## intermetallic Hf3Nb2In3 (Immm, no. 71)
r2SCAN results
cell volume per atom: 20.6 Å3/atom

## ytterbium nickel carbide Yb4Ni13C4 (Cmmm, no. 65)
r2SCAN results
cell volume per atom: 12.6 Å3/atom

## rhodium thorium bromide RhTh2Br2 (R-3m, no. 166)
r2SCAN+rVV10 results
cell volume per atom: 30.1 Å3/atom

## TaCo4Al5 (P4/mmm)
r2SCAN results
cell volume per atom: 12.4 Å3/atom

## chromium tantalum selenide Cr2TaSe6 (C2/m, no. 12)
r2SCAN+rVV10 results
cell volume per atom: 22.0 Å3/atom

## strontium rhodium oxide SrRhO3 (I4/mcm, no. 140)
r2SCAN results
cell volume per atom: 12.1 Å3/atom

## K2PtH6 (Fm-3m)
r2SCAN results
cell volume per atom: 14.8 Å3/atom

## lanthanum silver aluminum selenide La2AgAlSe5 (Cmc2_1, no. 36)
r2SCAN+rVV10 results
cell volume per atom: 24.6 Å3/atom

## C16H13ClO3 (P-1)
r2SCAN+rVV10 results
cell volume per atom: 9.7 Å3/atom

## nickel bismuth sulfide Ni2BiS (Pmma, no. 51)
r2SCAN+rVV10 results
cell volume per atom: 17.6 Å3/atom

## intermetallic MnFe2Sn3 (Cmmm, no. 65)
r2SCAN results
cell volume per atom: 18.7 Å3/atom

## titanium nickel platinum germanide Ti2NiPtGe2 (Pm, no. 6)
r2SCAN results
cell volume per atom: 16.2 Å3/atom

## TiFe6Ge (P4/mmm)
r2SCAN results
cell volume per atom: 12.3 Å3/atom

## calcium copper oxide CaCuO2 (P2_1/m, no. 11)
r2SCAN+U results
cell volume per atom: 12.3 Å3/atom

## Eu2H2IBr (P4mm, no. 99)
r2SCAN+rVV10 results
cell volume per atom: 22.3 Å3/atom

## iridium copper cadmium hydride IrCuCdH6 (C2, no. 5)
r2SCAN results
cell volume per atom: 10.1 Å3/atom